First-principles data

formula & case & theory & remark & result \\
\hline
reaction Ru(dmpd)2* → Ru(dmpd)* + dmpd* on Ru(10-11) & dmpd: 2,4-dimethylpentadienyl & rev-vdW-DF2 & this method missed its lab check; the path may rise further; only an estimate, as no saddle converged & activation barrier from the adsorbed reactant 0.45 eV; energy of the transition state relative to the gas-phase reactant -0.84 eV \\
pristine NiAl(110) & surface Ni atom (bonded to 6 Al and 4 Ni, and to O of the adsorbate; 0.2 Å below the adsorbate-free surface's top heavy atom) beside reacted N2O (split into N2 (on Ni) and O (on Al and Ni)), adsorbed at a surface density of 1.08 × 10¹⁴ per cm² & r²SCAN ΔSCF on r²SCAN+rVV10 geometries & its lab check passed, but had no case like this; other products may be lower & core-level Ni 2p3/2 binding energy (from the Fermi level, calibrated to one measured line) 852.47 eV; core-level Ni 2p3/2 binding-energy shift (relative to the substrate's own line) -0.41 eV; initial-state part of the Ni 2p3/2 shift (relative to the substrate's own line) -0.11 eV; final-state (screening) part of the Ni 2p3/2 shift (relative to the substrate's own line) -0.30 eV \\
amorphous In-Ga-Zn oxide (In:Ga:Zn = 2:1:1) & O atom (bonded to 2 In and 2 Zn; 3.69 Å from the defect) at an O vacancy holding two H (charge +2; as one H on metal and a hydroxyl; the missing O was bonded to 3 In; nearest metals In at 1.9 Å, In at 2.1 Å, In at 2.3 Å, In at 3.1 Å and Ga at 3.3 Å) & HSE06 on r²SCAN geometries & such values missed their lab check; a learned potential made the glass; the sign means little, as η is near 1 & quadrupole coupling C_Q of ¹⁷O 1.50 MHz \\
Mo(C$_{2}$H$_{5}$)* → Mo* + C$_{2}$H$_{5}$* on the Mo(110) surface & - & RPBE//rev-vdW-DF2 & this method puts whole depositions too far uphill & reaction energy (each species adsorbed separately) -0.21 eV \\